Calculated properties

## CH$_3$ loss from SiH(CH$_3$)$_3$* to give SiH(CH$_3$)$_2$* and CH$_3$* on Ru(0001) with a pre-existing adlayer of 5.9 CH$_3$ per nm², 1.02 nm² cell
RPBE//rev-vdW-DF2 results
remark: an adsorbed state may be short-lived; only an estimate, as no saddle converged; the reactant is unbound in this method, so this means little
forward activation barrier from the adsorbed reactant: 1.36 eV

## Ir(acac)(CO)$_2$* → Ir(acac)(CO)* + CO* on Ir(111) with 15.5 Zn per nm² preadsorbed, 1.61 nm² cell, acac: acetylacetonate
rev-vdW-DF2 results
remark: this method missed its lab check on clean surfaces' barriers
forward activation barrier from the adsorbed reactant: 1.18 eV
apparent activation barrier, referenced to the gas-phase reactant: 0.30 eV

## WSi$_2$(112) surface reaction WOF$_4$* → WOF$_3$* + F* (tetragonal structure, Si-terminated slab, 14.5 at./nm² of preadsorbed Si), 1.24 nm² cell
optB88-vdW//rev-vdW-DF2 results
remark: the same calculation in rev-vdW-DF2 missed its lab check on clean surfaces' barriers; an adsorbed state may be short-lived; the search may have missed a lower arrangement of the layer
forward activation barrier from the adsorbed reactant: 0.35 eV

## dissociation of adsorbed HCHO into adsorbed HCO and H on Rh(111) at an EtCp precoverage of 1.9 nm⁻², 1.57 nm² cell
r²SCAN+rVV10//rev-vdW-DF2 results
remark: the same calculation in rev-vdW-DF2 missed its lab check on clean surfaces' barriers; the slab's lower magnetic state isn't used
forward activation barrier from the adsorbed reactant: 0.06 eV
activation energy of the reverse reaction from the separately adsorbed products: 0.79 eV